Computed values

formula; measured; method; remark; calculated smallest direct gap [eV]
4H-SnSe2; SnSe2 (CdI2 type (C6), P-3m1): smallest direct gap = 1.62 eV (direct transition, optical absorption); LDA; doubtful: the gap is so narrow that the bands may be crossed or inverted; 0.380